Computed values

compound  symmetry  method  result  lab value
GaInO3  C2/m  optB88-vdW  calculated band gap 1.54 eV  band gap 3.3 eV (β-Ga2O3 type, approximate)
rhombohedral BiRuO3  R3c, #161  MACE-MPA-0 (machine-learned potential)  bulk modulus 123 GPa  -